Simulation summary

HSE predicts that CsBiCdSeS2 in Cmcm has a computed minimum direct band gap of 2.05 eV.

HSE gives aluminum phosphite (Al2(HPO3)3) in P63/m a computed minimum direct band gap of 8.37 eV.

r²SCAN predicts that rhombohedral perovskite rubidium germanium bromide has a computed minimum direct band gap of 1.52 eV.

HSE predicts that Tl2Ac2SnTe5 in Cm has a computed minimum direct band gap of 1.85 eV.